Formula & Functional & Result \\
\hline
tetragonal Pb$_{2}$ZrTiO$_{6}$(110) [perovskite (100)]/cubic C(100) & r2SCAN+rVV10 & shortest distance across the interface 1.43 Å \\
cubic Ag(100)/cubic CdO(100) & r2SCAN+rVV10 & shortest distance across the interface 2.54 Å; interface dipole Δ 0.128 eV \\
hexagonal Hf(0001)/tetragonal BaSrTi$_{2}$O$_{6}$(100) [perovskite (110)] & r2SCAN+rVV10 & shortest distance across the interface 2.09 Å; interface dipole Δ 0.845 eV \\
trigonal Ta$_{2}$N(10$\bar{1}$0)/orthorhombic FeP$_{2}$(010) & r2SCAN+rVV10 & shortest distance across the interface 2.35 Å; interface dipole Δ -0.938 eV \\